Crystal & Theory & Remark & Result \\
\hline
low-density amorphous InGaZnO$_4$ (4.75 g/cm³) with one O atom replaced by N & HISS & a learned potential made the glass; not checked against measurements, and a related check on crystals missed; a single hole may be bound too weakly & standard deviation over sites of the transition level (+1/0) 0.55 eV \\
interstitial H in amorphous In2O3 (in cells of 150 atoms) & DD-PBE0 & a learned potential made the glass; not checked against measurements; some of its traps are shallow in r2SCAN, and may ionise in a larger cell & standard deviation over sites of the transition level (+1/-1) 0.33 eV; standard deviation over sites of the transition level (+1/-1, after any downhill hop at each charge) 0.32 eV \\
an O vacancy holding one H in amorphous In-Sn oxide (In:Sn = 5:1) & DD-PBE0 & a learned potential made the glass; not checked against measurements; some of its traps are shallow in r2SCAN, and may ionise in a larger cell; leaves out sites that trap nothing; at some sites another trap is over 1 eV lower & standard deviation over sites of the transition level (+1/-1) 0.35 eV; standard deviation over sites of the transition level (+1/-1, after any downhill hop at each charge) 0.47 eV \\